Computed values

| Compound | Case | Functional | Remark | Result |
|---|---|---|---|---|
| SiGe (F-43m) with B on 6.25% of the Si sites (1.5×10²¹ cm⁻³) | ordered alloy, periodic array of neutral dopants, at the undoped r2SCAN lattice, no spin-orbit coupling | HSE06 on r2SCAN geometries | not checked against measurements | energy of the VBM above the Fermi level for the undoped host at the same hole concentration, assuming rigid bands 0.446 eV; density of states at EF with the host bands unperturbed and EF shifted to give the same hole concentration 5.4e+21 per eV per cm³ |
| Si40C44H60 model of a-SiC:H at 42 at% H | one NH3 molecule, at one cell's bottleneck, centred 1.47 Å from the nearest atom of the undisturbed glass, closest contact H to H 1.58 Å | rev-vdW-DF2 on r2SCAN+rVV10 geometries | not checked against measurements; the glass is a bond-switching model; a lower path may be missing | Ea for permeation (highest transition state on the easiest route through the glass vs. the free gas) 1.91 eV; diffusion barrier (highest point on the lowest-barrier path through the glass, relative to the lowest-energy site) 1.83 eV |